Computed values

Co1 Ga1 [C2/m, No. 12] / r²SCAN / Bader volume averaged over Co sites 12.0 Å^3 / Bader volume averaged over Ga sites 11.9 Å^3
LiTl2Np3O12 [R-3m] / r²SCAN / average electron effective mass 45.00 m_e
Ba3Sr3ZnIn2 [P-62m] / r²SCAN / Bader volume averaged over Ba sites 37.2 Å^3 / Bader volume averaged over Sr sites 28.1 Å^3 / Bader volume averaged over Zn sites 50.4 Å^3 / Bader volume averaged over In sites 66.8 Å^3
Co2 Fe1 S4 [P4_122, No. 91] / HSE / theoretical smallest direct gap 0.77 eV